CsAgAu2Se2 [C2/m], neutral Ag vacancy, 36-atom cell, from the pure elements; r2SCAN+D3(BJ) (remark: doubtful: it includes the strain energy of another functional's geometry); energy of formation: 1.0 eV
NiGeP3 [Cc], neutral Ni vacancy, 30-atom cell, from the pure elements; PBEsol; energy of formation: 2.1 eV
Ga₈NAs₇ [#146], point defect V_Ga× (site 3 of 4), 32-atom cell, from the pure elements; r2SCAN; energy of formation: 2.1 eV
SrCuP [#187]; PBEsol (remark: without LO-TO splitting); highest-frequency Γ mode without LO–TO splitting: 279 cm^-1
Fe₆Co₄PtNi [#38]; PBEsol; density of states within about 0.4 eV of the Fermi energy: 0.965 states/eV per atom; near-EF spin polarization: -56.80 %; largest on-site spin moment: 2.733 μ_B
Ni3P [Cmcm], (001) surface, 6.6 Å film; PBEsol; work function Φ: 4.1 eV
Ga₃NAsSb [#8], point defect V_Ga× (site 1 of 3), 36-atom cell; r2SCAN; density of states within about 0.4 eV of the Fermi energy: 0.167 states/eV per atom
YMn₂PN [#63], (100) face, 5.4 Å film; r2SCAN+rVV10; net magnetic moment μ: 1.3 μB/atom